Computed values

a regular Si-Si bond with added O near the interface of Si4O5N2 on Si(001) (0.1 Å into the amorphous Si4O5N2 from interface 2) was studied in hybrid DFT (HSE06) (remark: one site in one model), where its integrated spin density in charge state +1 equals 1 Bohr magnetons, its O–Si bond length, the shortest bond of the O atom, in charge state +1 equals 1.715 Å, its IAO charge on the oxygen atom (q = +1) equals -0.83 e and its maximum on-site spin moment from Hirshfeld partitioning, on Si, charge state +1 equals 0.37 Bohr magnetons.